DFT results

Rb3(AsF6)Cl2 (C2/m)
functional: DFT (r2SCAN)
mean electron mass: 1.10 m_e

Mn7Si3O14 (P2_1)
functional: r2SCAN+U
mean electron mass: 42.00 m_e

Ba3P2Se8 (P2_1/c)
functional: r2SCAN+rVV10
mean electron mass: 0.80 m_e

Sr2CoReO6 (P21/c)
functional: r2SCAN+U
mean electron mass: 2.50 m_e

SnSe5 (C2/m)
functional: r2SCAN+rVV10
mean electron mass: 0.31 m_e

Sr2ZnNi2(PO4)4 (P1)
functional: r2SCAN+U
mean electron mass: 9.70 m_e

KSr2F6 (Immm)
functional: DFT (r2SCAN)
mean electron mass: 4.20 m_e

Ba4SrH10 (R-3m)
functional: DFT (r2SCAN)
mean electron mass: 0.57 m_e

Mg4FeO5 (P-1)
functional: r2SCAN+U
mean electron mass: 11.00 m_e

ScIn(PO4)2 (I-4m2)
functional: DFT (r2SCAN)
mean electron mass: 0.56 m_e

BiMnFeAmO6 (P2_1)
functional: r2SCAN+U
mean electron mass: 1.50 m_e

Rb3GaS3 (C2/m)
functional: r2SCAN+rVV10
mean electron mass: 0.35 m_e